Computed values

| Formula | Case | Method | Remark | Result |
|---|---|---|---|---|
| wurtzite-type GaN with scandium on 50% of the cation sites, filling adjoining basal planes sequentially | stress-free, Ga24Sc24N48 cell, uniform polarization reversal through the layered hexagonal structure | r²SCAN+rVV10 | - | P_s along c (ΔP/2) 114.5 μC/cm2; mean displacement of the anion sublattice relative to the cation sublattice 1.238 Å; anion effective charge Z_eff averaged over its displacement -2.95 e |
| trisilylamine adsorbed on α-quartz SiO2(0001) with 9.7 geminal silanols per nm² | coverage 0.70 per nm², intact | RPBE-D3//r²SCAN+rVV10 | the same calculation in r2SCAN+rVV10 missed its lab check | adsorption energy (negative if bound) -0.42 eV |